Calculated properties

water attack facilitated by H3PO4(aq) on the SiN_x model cluster Si(NH2)3-NHSiF3 with rupture of the Si–N bond, microsolvated by 3 extra waters, 1 mol/L etchant, associative route by ωB97M-V/C-PCM//B3LYP-D4 (remark: this method missed its lab check) -> Gibbs free energy of the fifth intermediate (adduct) relative to the separated reactants at 25 °C 9.5 kJ mol⁻¹, Gibbs free energy of TS6 (Si-N bond cleavage) relative to the separated reactants at 25 °C 21.8 kJ mol⁻¹, product-complex free energy at 25 °C, referenced to the free reactants -78.4 kJ mol⁻¹